r²SCAN gives LaScPd2Zn2 (P-3m1) an ε_2^inter(0.5 eV) of 77, an ε_2^inter(0.75 eV) of 61, an ε_2^inter(1 eV) of 38, an ε_2^inter(1.25 eV) of 26, an ε_2^inter(1.5 eV) of 18 and an ε_2^inter(2 eV) of 9.9.